First-principles data

hybrid DFT (HSE06) predicts that Cr7V in I4/mmm (at 2 gigapascals) has a V/N of 11.2 A^3/atom. DFT (r2SCAN) gives MgAu4Ca5 in P4/mmm (remark: doubtful) a lattice constant c of 18.79 Å.